compound & space group & system & theory & calculated widest band gap in the vicinity of the Fermi level [eV] & calculated energy gap between occupied and unoccupied states [eV] \\
\hline
BaPt$_2$S$_3$ (barium platinum sulfide) & P4$_1$2$_1$2, no. 92 & Sr$_{Ba}$, 1 in every 4 substituted & PBEsol & 0.899 & 0.899 \\